According to r²SCAN + harmonic transition-state theory, migration of the I interstitial in aluminum (Fm-3m, #225) (at rest I takes a site of Al and pushes that atom out, under 1 bar each of HI and H2, as if the solution stayed dilute and no compound formed) (remark: not checked against measurements; the small cell strains the interstitial, raising its energy; the small cell strains the saddle, raising its energy; one saddle of the network is mostly a move of host atoms, with an assumed prefactor; a lower path may have been missed; reaching this path from the most stable site may cost more) has a base-10 logarithm of the permeability in atoms per meter per second at 100 °C of -85.7, a base-10 logarithm of the permeability in atoms per meter per second at 400 °C of -39.9 and a base-10 logarithm of the permeability in atoms per meter per second at 800 °C of -18.7.
At the r²SCAN ΔSCF on r²SCAN+rVV10 geometries level, an F atom (in F4S; bonded to S, and to La of the surface; F-S 1.85 Å, F-surface La 2.73 Å) of reacted SF6 (split into F4S (on La) and 2 × F (on La)) on bare hexagonal La2O3(0001) surface (coverage 0.83 per nm²) (remark: its lab check passed, but had no case like this; other products may be lower; a little less sure, as it converged slowly) shows a BE(F 1s) relative to E_vac of the surface prior to adsorption (single-line experimental calibration) of 689.81 eV.
According to LAK with a full core hole on r²SCAN geometries, an O atom (neighbours Ga at 1.94 Å (which has 5 O), Ga at 2.06 Å (5 O), In at 2.23 Å (5 O), In at 2.37 Å (6 O)) in a-In–Ga–Zn–O with cation ratio In:Ga:Zn = 2:3:1 (defect-free, quenched sample 8, 1 eV broadening, energy scale calibrated to ZnO's measured peak) (remark: such values missed their lab check; a learned potential made the glass) has an O K-edge absorption onset at a cross section of 0.25 Mb of 532.09 eV, an absorption-weighted mean photon energy ⟨E⟩ at the O K edge from 528 to 548 eV of 538.49 eV, an O K-edge NEXAFS peak position (1st of 2) of 533.8 eV and an O K-edge absorption peak energy (2nd of 2 peaks) of 540.8 eV.
At the level of a mean-field microkinetic model on RPBE//rev-vdW-DF2 (worse than guessing on published processes), thermal ALD of TiN on N/Ti-terminated TiN(100) from Ti(N(CH3)2)3Cp, then (CH3)2NNH2 (doses: 10 Pa for 2 s then 100 Pa for 10 s, with 5 s purges) (remark: this model missed its lab check; the model lacks some of a nitride's states, so a lack of growth may be false; growth from the precursor alone may be false; the model has no sink for the precursor's carbon, so any that stays limits growth; no growth of TiN; that may be false, as this functional puts deposition too far uphill) shows a net N growth per cycle at 400 °C of 0.00 atoms/nm² and a net Ti growth per cycle at 400 °C of 0.00 atoms/nm².
According to HSE06, a pair made of a Ga dopant on a Hf site and an O vacancy defect in HZO (Pc, #7) (polar orthorhombic phase, Hf and Zr in alternate (001) planes, charge +2, spin 1/2, on the O site with 2 Hf and 1 Zr at a mean 2.11 Å, about C1 symmetry, nucleus: Hf with 7 O at 2.01 to 2.41 Å, 2.41 Å from the atom with the most spin) has a site spin magnetisation (Voronoi-cell integration) of -0.008 electrons, an atomic p spin population ρp (PAW sphere) of -0.001 electrons and an atomic d spin population ρd (PAW sphere) of -0.006 electrons.
According to LAK on r²SCAN geometries, a Ga atom (bonded to 4 O; 2.44 Å from the defect) at interstitial H (charge +1; as a hydroxyl; nearest metals Ga at 2.4 Å, Ga at 2.5 Å, Zn at 2.8 Å, In at 3.4 Å and Zn at 3.5 Å) in a-In–Ga–Zn–O with cation ratio In:Ga:Zn = 1:3:6 (remark: such values missed their lab check; a learned potential made the glass) has a ⁷¹Ga quadrupole coupling constant (C_Q) of 20.7 MHz.
At the PBEsol level, a Cr dopant on a C site in 4H-silicon carbide (4H polytype, quasi-cubic (k) C site, neutral, 2 unpaired electrons, Cr relaxed off the site, like an interstitial beside a vacancy) (remark: from a small supercell, whose images affect the defect strongly) shows a distance r(Cr–Si) to the 3 nearest Si atoms adjacent to Cr or to its site before relaxation of 2.15 Å, a Cr–Si stretching force constant for the 3 nearest Si atoms among the neighbors of Cr and of its initial site of 14.6 eV/Å², a minimum chromium–carbon separation within the combined coordination environment of Cr and its starting site of 2.22 Å, a k_stretch(Cr–C) for the C closest to Cr among those adjacent to it or to its initial site of 5.0 eV/Å², a distance r(Cr–C) for the 2nd to 3rd nearest of the C atoms adjacent to Cr or to its site before relaxation of 2.25 Å and a longitudinal force constant between Cr and each of the 2nd to 3rd nearest C atoms neighboring it or its starting site of 3.8 eV/Å².
According to r²SCAN molecular dynamics, the recoil ejection of Hf from the surface of amorphous HfO2 with 6.7 OH per nm², then with OH replaced by Br at 3.3 per nm² (kick along the outward normal to the Hf atom, which has 5 Hf-O and 2 Hf-Br bonds to the surface and lies 3.55 Å below the highest atom, 1.19 nm² cell at 0 K, one trajectory after a recoil of 22.43 eV, the departing fragment being the kicked atoms with any ligands that hung on them, less any that have broken away) (remark: may be off, as the trajectory didn't conserve energy well; a learned potential made the glass) has a rise of the leaving fragment at t = 98.22 fs of 3.51 Å, a rise of the leaving fragment at t = 122.08 fs of 4.00 Å, a rise of the leaving fragment at t = 154.51 fs of 4.50 Å, a rise of the leaving fragment at t = 201.05 fs of 5.00 Å, a rise of the leaving fragment at t = 253.46 fs of 5.50 Å and a rise of the leaving fragment at t = 296.09 fs of 6.01 Å.